Calculated properties

compound, symmetry, case, functional, remark, result, lab value
sodium silver fluoride Na3Ag2F5, "R-3m, no. 166", -, revPBE+D3(BJ), -, conduction-band effective mass 0.70 m₀, -
GeSi3, "Imm2, no. 44", +1% isotropic strain within the (010) plane, Tersoff (force field), -, ΔE vs. the undeformed cell 2.627 meV atom⁻¹; mean in-plane stress σ∥ (positive = tensile) 2.011 GPa, -
Cs4WTeO6, P3, -, LDA, -, bulk modulus B 27 GPa, -
Mg8S7Se, P3m1, -, LDA, -, conduction-band effective mass 0.24 m₀, -
tantalum niobium carbide TaNbC2, "P-3m1, no. 164", -, PET-OMAD-S (machine-learned potential), -, lowest zone-centre optic mode frequency (negative when imaginary) 130.1 cm^-1, -
tantalum oxide Ta2O5, "Pmmn, no. 59", -, PBE0@PBE, -, calculated VBM–CBM gap 4.71 eV, Ta2O5 (phase not stated): band gap 3.85 eV (crystalline)
tungsten vanadium arsenide WV3As4, "P-3m1, no. 164", -, GGA-PBEsol, -, "near-Fermi-level density of states (DOS, window half-width ≈ 0.2 eV) 0.537 states/eV per atom", -
intermetallic CuCo3, "P4/mmm, no. 123", -, GGA-PBEsol, -, lowest zone-centre optic mode frequency (negative when imaginary) 146.8 cm^-1, -
MoNi3Ge2Si2, "Pm, no. 6", -, MACE-MPA-0 (machine-learned potential), without LO-TO splitting, top zone-centre optical mode 356 cm^-1, -
layered perovskite Sr2RuO4, "I4/mmm, no. 139", under +2.25% shear between [100] and [001], GGA-PBE, -, calculated VBM–CBM gap 0.00 eV, -
Si6Ge5Sn, "P3m1, no. 156", -, SCAN, doubtful: it includes the strain energy of another functional's geometry, E_form 0.07 eV/atom, -
Cd6TeS3Se2, "Cm, no. 8", -, GGA-PBE, -, conduction-band effective mass 0.08 m₀, -
TiSi3O8, "C2, no. 5", -, GGA-PBE, -, E_form -2.86 eV/atom, -
intermetallic Ru5Rh3, "Im-3m, no. 229", -, WC, -, spin polarization around the Fermi energy -2.27 %; maximum local spin moment 0.360 μB, -
TiZr2O6, Immm, -, GGA-PBE, -, unit-cell parameter a 3.577 Å; lattice parameter b 5.028 Å; lattice parameter c 10.60 Å; theoretical density 5.685 g/cm³; nearest-neighbor distance averaged over all atoms 2.137 Å; minimum first-shell distance around Zr 2.180 Å, -
Cd4Hg2SeTe5, "P3m1, no. 156", +2.4% isotropic strain within the (0001) plane, GGA-PBEsol, -, mean atomic volume 34.2 Å³/atom, -
scandium aluminum oxide Sc3AlO6, "R3, no. 146", -, MACE-MPA-0 (machine-learned potential), -, mean atomic volume 11.1 Å³/atom, -
intermetallic TiRuIrAl, "P4mm, no. 99", at 3 GPa, GGA-PBEsol, -, unit-cell parameter a 3.027 Å; lattice parameter c 5.964 Å; theoretical density 11.19 g/cm³; nearest-neighbor distance averaged over all atoms 2.591 Å; minimum first-shell distance around Ir 2.615 Å; longest Ir–X distance (X = first-shell neighbor) 3.027 Å, -
lead zirconium titanium oxide Pb2ZrTiO6, "Fm-3m, no. 225", -, GW (G0W0@PBEsol), -, calculated smallest direct gap 2.761 eV, -
rock salt BaS, "Fm-3m, no. 225", +2% strain applied along the [110] axis, PET-OMAD-S (machine-learned potential), -, lowest zone-centre optic mode frequency (negative when imaginary) 135.6 cm^-1, -
thorium oxide ThO2, "Fm-3m, no. 225", -, r²SCAN, -, directionally averaged hole effective mass (harmonic mean) 1.234 m₀, -
face-centered cubic Li, -, -, GGA-PBEsol, -, "near-Fermi-level density of states (DOS, window half-width ≈ 0.2 eV) 0.497 states/eV per atom; Fermi velocity averaged over the Fermi surface 7.961 10⁵ m/s", -
Hg3S2Se, "C2, no. 5", -, PET-OMAD-S+D3(BJ) (machine-learned potential), -, E_form -0.23 eV/atom, -
copper indium aluminum telluride Cu2InAlTe4, "I-4, no. 82", +1.2% strain applied along the [110] axis, GGA-PBEsol, -, unit-cell parameter a 6.121 Å; lattice parameter c 12.07 Å; theoretical density 5.726 g/cm³; nearest-neighbor distance averaged over all atoms 2.595 Å; minimum first-shell distance around Te 2.549 Å; longest Te–X distance (X = first-shell neighbor) 2.803 Å, -